When a neutral tellurium vacancy defect (site 6 of 10) in Ge2Bi2Te5 in P1 (supercell of 36 atoms) is calculated with DFT-HSE06, the theoretical max. energy gap near E_F is 0.496 eV and the theoretical E_LUMO − E_HOMO is 0.496 eV.

We ran HSE12+SOC on the (110) surface of MgScHfFe in P4mm (8.6 Å film) and found that its average DOS within approximately ±0.2 eV of the Fermi level is 0.298 states/eV per atom.

When Ga substituting for Al in CrCuAl in P4/nmm (1 in 8) is calculated with DFT-r2SCAN, the a-axis length is 2.945 Å, the cell length c is 8.502 Å, the average distance from the dopant site to its 14 nearest neighbors is 2.697 Å and the volume change per atom is 0.008 %.

When Sn2SO3 in R-3m is calculated with DFT-PBEsol, the bulk modulus K is 78 GPa.

We ran DFT-PBEsol on A15 Cr3Ge and found that its average DOS within approximately ±0.4 eV of the Fermi level is 0.752 states/eV per atom.

We ran DFT-HSE06 on the (101) surface of RhPt4Al5 in P4/m (8.5 Å film) and found that its workfunction is 4.48 eV.

When a slab model of the (001) surface of CsAuTe (approximately 14 Å thick) is calculated with HSE12s, the ionization energy is 4.03 eV.

We ran HSE06@PBE on the (110) surface of antifluorite Li2S in Fm-3m (12.0 Å film) and found that its theoretical band gap is 4.51 eV.

When AgAlSiTeSe3 in P1 is calculated with DFT-r2SCAN, the electron effective mass m* is 0.24 m₀.

We ran DFT-HSE06 on a neutral silicon vacancy defect (next to 8 Si, 2 Ti, 1 V and 1 Zr) in ZrTi2VSi8 in Amm2 (supercell of 36 atoms) and found that its average DOS within approximately ±0.4 eV of the Fermi level is 0.240 states/eV per atom.

When a sheet of CdI2-type SiS2 in P-3m1 (2 layers) is calculated with HSE06+D3, the ionization energy is 7.02 eV.

We ran r2SCAN+rVV10+SOC on the (110) facet of Sc3Au2Cu in P4/mmm (thickness t = 4.7 Å) and found that its workfunction is 3.75 eV.